Computed values

According to DFT-LDA, tetragonal AgCu (P4/mmm, tetragonal) has a D(E) averaged from about 0.2 eV below to about 0.2 eV above E_F of 0.278 states/eV per atom and a Fermi-surface average of v_F of 10.18 10⁵ m/s.
According to BLYP, SrBi2 (Cmcm) (on the lattice of CaBi2) (remark: doubtful) has a D(E) averaged from about 0.2 eV below to about 0.2 eV above E_F of 0.397 states/eV per atom.
According to r2SCAN meta-GGA, orthorhombic W2CoB2 (Immm, orthorhombic) (+1% uniaxial strain along [100]) has a D(E) averaged from about 0.2 eV below to about 0.2 eV above E_F of 0.467 states/eV per atom.
At the DFT (PBE) level, Bi3Sb (Cm) (+2.25% uniaxial strain along [100]) (remark: doubtful) shows a D(E) averaged from about 0.2 eV below to about 0.2 eV above E_F of 0.097 states/eV per atom.
At the DFT (PBE) level, rhombohedral NiFe (R-3m, rhombohedral) (+1% biaxial strain in the (0001) plane) shows a D(E) averaged from about 0.2 eV below to about 0.2 eV above E_F of 0.958 states/eV per atom, a Fermi-surface average of v_F of 3.333 10⁵ m/s, a spin polarization near the Fermi level of -64.90 %, a largest atomic spin magnetic moment of 2.596 μ_B and a mean in-plane stress σ_∥ (positive = tensile) of 3.421 GPa. In the lab, unstrained Fe0.5Ni0.5 (alloy, Fm-3m) shows an ordered moment of 2.6 μB (for Fe, neutron diffraction and magnetometry).
At the DFT-LDA level, an atomically thin sheet of VTaAs2Br2 shows a D(E) averaged from about 0.2 eV below to about 0.2 eV above E_F of 1.079 states/eV per atom and a largest atomic spin magnetic moment of 0.000 μ_B.
At the DFT (PBEsol) level, MoCu (R-3m) shows a D(E) averaged from about 0.2 eV below to about 0.2 eV above E_F of 0.722 states/eV per atom and a Fermi-surface average of v_F of 5.861 10⁵ m/s.
According to PBE+D3(BJ), tetragonal NaSbTe2 (P4/mmm, tetragonal) (remark: doubtful) has a D(E) averaged from about 0.2 eV below to about 0.2 eV above E_F of 0.292 states/eV per atom.
At the AM05 level, rhombohedral La2Ag4PbGa (R-3m, rhombohedral) (+3.6% shear strain between [1-100] and [0001]) shows a D(E) averaged from about 0.2 eV below to about 0.2 eV above E_F of 0.273 states/eV per atom.
According to DFT-LDA, orthorhombic Sn2CGe (Pmm2, orthorhombic) (at 4.5 GPa) has a D(E) averaged from about 0.2 eV below to about 0.2 eV above E_F of 0.263 states/eV per atom and a Fermi-surface average of v_F of 8.427 10⁵ m/s.
At the DFT (PBEsol) level, tetragonal PbCaNb2O6 (P4/mmm, tetragonal) shows a D(E) averaged from about 0.2 eV below to about 0.2 eV above E_F of 0.329 states/eV per atom.
According to DFT-LDA, orthorhombic GaAl3Sb4 (Pmm2, orthorhombic) has a D(E) averaged from about 0.2 eV below to about 0.2 eV above E_F of 0.573 states/eV per atom.
At the DFT (PBE) level, hexagonal WMoC2 (P6_3/mmc, hexagonal) (-0.75% biaxial strain in the (0001) plane) shows a D(E) averaged from about 0.2 eV below to about 0.2 eV above E_F of 0.273 states/eV per atom.
At the DFT (PBE) level, trigonal VMoN2 (P3m1, trigonal) (on the lattice of NbMoN2) shows a D(E) averaged from about 0.2 eV below to about 0.2 eV above E_F of 0.482 states/eV per atom.
According to DFT-LDA, WSnSe4 (P3m1) has a D(E) averaged from about 0.2 eV below to about 0.2 eV above E_F of 0.259 states/eV per atom.
According to LAK, orthorhombic SnPb2SiGe4 (Amm2, orthorhombic) (+0.75% biaxial strain in the (010) plane) (remark: doubtful: the average over energy may be far from the value at the Fermi level itself, and can even change the other way) has a D(E) averaged from about 0.2 eV below to about 0.2 eV above E_F of 0.059 states/eV per atom.
According to RPBE, an atomically thin sheet of NiTe (+1.2% biaxial strain in its plane) has a D(E) averaged from about 0.2 eV below to about 0.2 eV above E_F of 0.925 states/eV per atom.
At the rSCAN level, Ag shows a D(E) averaged from about 0.2 eV below to about 0.2 eV above E_F of 0.257 states/eV per atom and a Fermi-surface average of v_F of 14.71 10⁵ m/s.
According to WC, tetragonal Ba2HfZrP4 (P4mm, tetragonal) (remark: doubtful) has a D(E) averaged from about 0.2 eV below to about 0.2 eV above E_F of 0.064 states/eV per atom.
According to DFT (PBE), tetragonal Ta4MoWCo2 (P4/mmm, tetragonal) has a D(E) averaged from about 0.2 eV below to about 0.2 eV above E_F of 0.616 states/eV per atom, a spin polarization near the Fermi level of 49.82 % and a largest atomic spin magnetic moment of 1.086 μ_B.
According to DFT (PBE), orthorhombic HfPtSi2 (Pmn2_1, orthorhombic) (-1.2% biaxial strain in the (001) plane) has a D(E) averaged from about 0.2 eV below to about 0.2 eV above E_F of 0.299 states/eV per atom, an E(ε) − E(0) of 3.705 meV atom⁻¹ and a mean in-plane stress σ_∥ (positive = tensile) of -3.142 GPa.
At the DFT (PBEsol) level, TlBi (Pm-3m) shows a D(E) averaged from about 0.2 eV below to about 0.2 eV above E_F of 0.554 states/eV per atom and a Fermi-surface average of v_F of 11.54 10⁵ m/s.
According to r2SCAN meta-GGA, monoclinic RuRh (C2, monoclinic) (-0.5% biaxial strain in the (010) plane) has a D(E) averaged from about 0.2 eV below to about 0.2 eV above E_F of 0.908 states/eV per atom, an E(ε) − E(0) of 1.458 meV atom⁻¹ and a mean in-plane stress σ_∥ (positive = tensile) of -3.247 GPa.
At the DFT (PBE) level, orthorhombic ZnSiPSb (Pmm2, orthorhombic) shows a D(E) averaged from about 0.2 eV below to about 0.2 eV above E_F of 0.158 states/eV per atom and a Fermi-surface average of v_F of 3.103 10⁵ m/s.